When CsNaAg2Se2 (space group P-3m1) is calculated with HSE06, the ΔEf is -0.8 eV/atom. We ran HSE06 on GaAl3AsP3 (space group #156) and found that its ΔEf is -0.7 eV/atom. We ran PET-OMat-S (machine-learned potential) on Hf2RuCu (space group #225) and found that its ΔEf is -0.4 eV/atom. We ran HSE06 on Pb2SnSeS2 (space group #15) and found that its ΔEf is -0.5 eV/atom. When Nb2IrZn (space group #123) is calculated with WC, the ΔEf is -0.3 eV/atom. When Ru3As2 (space group #164) is calculated with rSCAN (remark: doubtful: it includes the strain energy of another functional's geometry), the ΔEf is -0.1 eV/atom. When Ta2Ti2VN5 (space group #187) is calculated with GGA-PBEsol, the ΔEf is -1.4 eV/atom. When BeAl2SiP4 (space group #121) is calculated with r²SCAN, the ΔEf is -0.6 eV/atom. We ran PET-OMat-S (machine-learned potential) on ZnCd3S2Se2 (space group #8) and found that its ΔEf is -0.6 eV/atom. We ran GGA-PBEsol on ZnNiSb2 (space group #164) and found that its ΔEf is -0.2 eV/atom. When Sc4PAsBiSb (space group P2/m) is calculated with vdW-DF-cx, the ΔEf is -1.2 eV/atom. We ran r²SCAN on ordered Nb0.5Ta0.5Al (space group #65) and found that its ΔEf is -0.3 eV/atom. We ran r²SCAN on NbVO5 (space group #40) and found that its ΔEf is -2.6 eV/atom. We ran LDA on Ca2Pt3Si (space group #166) and found that its ΔEf is -1.0 eV/atom. We ran WC on Rb2ScGaBr6 (space group #148) and found that its ΔEf is -1.8 eV/atom. When NbWVC3 (space group #8) is calculated with r2SCAN+SOC, the ΔEf is -0.2 eV/atom.